At the GGA-PBE level, a 2D slab of Sb<sub>2</sub>Se<sub>2</sub>Te (+2.25% uniaxial strain in its plane, at right angles to a shortest lattice vector, other dimensions held) shows a calculated energy gap of 0.63 eV. According to GGA-PBE, PtCu<sub>2</sub>NiSi<sub>4</sub> (Pm, No. 6) has a mean bond length between the Cu site and its 10 nearest neighbours of 2.589 Å. According to GGA-PBEsol, LaYN<sub>2</sub> (C2/m, No. 12) has a mean atomic volume of 16.4 Å^3/atom. At the AM05 level, LiPd<sub>2</sub>Si (Fm-3m, No. 225) shows a compression modulus of 159 GPa.